First-principles data

At the optB86b-vdW level, CaScNi<sub>2</sub>As<sub>2</sub> in P-3m1, no. 164 (in the unit cell of CaYNi<sub>2</sub>As<sub>2</sub>) shows a DOS near E<sub>F</sub> (about ±0.2 eV) of 0.560 states/eV per atom. According to LDA (VWN), W<sub>2</sub>Si in I4/mcm, no. 140 has a DOS near E<sub>F</sub> (about ±0.2 eV) of 0.604 states/eV per atom. According to HSE12, TiVW<sub>2</sub> in P4/mmm, no. 123 has a DOS near E<sub>F</sub> (about ±0.2 eV) of 0.903 states/eV per atom and a Fermi velocity averaged over the Fermi surface of 5.500 10⁵ m/s. At the GGA-PBEsol level, Ag3In in I4/mmm shows a DOS near E<sub>F</sub> (about ±0.2 eV) of 0.291 states/eV per atom, a Fermi velocity averaged over the Fermi surface of 12.66 10⁵ m/s, a directionally averaged bare plasma frequency of 8.643 eV, an in-plane Drude plasma frequency of 8.662 eV, a Drude plasma frequency for light polarized along c of 8.603 eV and a bulk resistivity × MFP, directional mean of 8.828 10⁻¹⁶ Ω m². According to r2SCAN+rVV10, cubic Laves phase TiCo<sub>2</sub> has a DOS near E<sub>F</sub> (about ±0.2 eV) of 1.339 states/eV per atom. According to revTPSS, TiWGe in P-62m, no. 189 has a DOS near E<sub>F</sub> (about ±0.2 eV) of 0.832 states/eV per atom. According to GGA-PBEsol, W3Ru in Pm-3n has a DOS near E<sub>F</sub> (about ±0.2 eV) of 1.036 states/eV per atom. At the LDA level, In<sub>3</sub>Al<sub>2</sub>P<sub>2</sub>Bi<sub>3</sub> in R3m, no. 160 shows a DOS near E<sub>F</sub> (about ±0.2 eV) of 0.141 states/eV per atom. At the r2SCAN-L level, YPdAu<sub>4</sub> in R3m, no. 160 shows a DOS near E<sub>F</sub> (about ±0.2 eV) of 0.493 states/eV per atom. At the LDA level, L21 NbRu<sub>2</sub>Al shows a DOS near E<sub>F</sub> (about ±0.2 eV) of 0.090 states/eV per atom. According to optB88-vdW, Ag<sub>2</sub>Al in P-62m, no. 189 has a DOS near E<sub>F</sub> (about ±0.2 eV) of 0.304 states/eV per atom. At the GGA-PBEsol level, MnFe<sub>2</sub>Al<sub>3</sub> in P4/mmm, no. 123 (pressure: 8 GPa) shows a DOS near E<sub>F</sub> (about ±0.2 eV) of 0.937 states/eV per atom, a spin polarization near the Fermi level of -65.99 % and a maximum site-projected spin moment of 2.051 μ_B. According to GGA-PBEsol, Ca<sub>2</sub>AuB in R3m, no. 160 (in the unit cell of Ca<sub>2</sub>IrB) has a DOS near E<sub>F</sub> (about ±0.2 eV) of 0.735 states/eV per atom, a directionally averaged bare plasma frequency of 5.221 eV, an in-plane Drude plasma frequency of 6.291 eV, a Drude plasma frequency for light polarized along c of 1.619 eV, a bulk resistivity × MFP, directional mean of 10.85 10⁻¹⁶ Ω m² and a basal-plane ρλ of 7.595 10⁻¹⁶ Ω m². According to LDA, Ta3Mg in P4/mmm has a DOS near E<sub>F</sub> (about ±0.2 eV) of 0.703 states/eV per atom, a Fermi velocity averaged over the Fermi surface of 4.312 10⁵ m/s, a G<sub>Hill</sub> of 71.18 GPa, a VRH Young's modulus of 181.8 GPa, an elastic stiffness constant C<sub>11</sub> of 253.9 GPa and an elastic stiffness constant C<sub>12</sub> of 118.4 GPa. According to GGA-PBEsol, TiTaGaAl in Pmmm, no. 47 has a DOS near E<sub>F</sub> (about ±0.2 eV) of 0.558 states/eV per atom, a Fermi velocity averaged over the Fermi surface of 5.084 10⁵ m/s, a G<sub>Hill</sub> of 69.35 GPa, a VRH Young's modulus of 180.1 GPa, a VRH Poisson's ratio of 0.298 and a polycrystalline longitudinal sound velocity of 5.291 km/s. At the vdW-DF-cx level, BaPtZn in P6<sub>3</sub>/mmc, no. 194 (under uniaxial strain of +1% in the [11-20] direction) shows a DOS near E<sub>F</sub> (about ±0.2 eV) of 0.440 states/eV per atom. At the r²SCAN level, ZnSnSbBi in R3m shows a DOS near E<sub>F</sub> (about ±0.2 eV) of 0.162 states/eV per atom and a Fermi velocity averaged over the Fermi surface of 5.484 10⁵ m/s. According to r²SCAN, MgLaRh<sub>4</sub> in F-43m, no. 216 has a DOS near E<sub>F</sub> (about ±0.2 eV) of 0.864 states/eV per atom, a directionally averaged bare plasma frequency of 4.172 eV and a bulk resistivity × MFP, directional mean of 12.13 10⁻¹⁶ Ω m². According to vdW-DF, Ba<sub>2</sub>Zn<sub>2</sub>SiPb in P-6m2, no. 187 has a DOS near E<sub>F</sub> (about ±0.2 eV) of 0.241 states/eV per atom, a G<sub>Hill</sub> of 21.80 GPa, a VRH Young's modulus of 53.41 GPa, an elastic stiffness constant C<sub>11</sub> of 66.00 GPa, an elastic stiffness constant C<sub>12</sub> of 17.53 GPa and an elastic stiffness constant C<sub>13</sub> of 19.82 GPa. According to LDA, ZnTiGa<sub>2</sub> in P4/mmm, no. 123 (in the unit cell of MgTiGa<sub>2</sub>) has a DOS near E<sub>F</sub> (about ±0.2 eV) of 0.314 states/eV per atom and a Fermi velocity averaged over the Fermi surface of 6.434 10⁵ m/s. At the r²SCAN level, HfNiP in P-6m2, no. 187 ((0001) plane strained biaxially by +1.2%) shows a DOS near E<sub>F</sub> (about ±0.2 eV) of 0.526 states/eV per atom, a Fermi velocity averaged over the Fermi surface of 4.311 10⁵ m/s, an E<sub>strain</sub> of 5.234 meV atom⁻¹ and a mean biaxial stress (tension positive) of 4.712 GPa. According to LDA, Hf<sub>2</sub>TiVN<sub>2</sub> in Pm, no. 6 has a DOS near E<sub>F</sub> (about ±0.2 eV) of 0.483 states/eV per atom. According to r2SCAN+rVV10, MoCu<sub>6</sub>Al in P4/mmm, no. 123 has a DOS near E<sub>F</sub> (about ±0.2 eV) of 0.352 states/eV per atom. At the GGA-PBEsol level, YCuZn5 in P4/mmm shows a DOS near E<sub>F</sub> (about ±0.2 eV) of 0.502 states/eV per atom.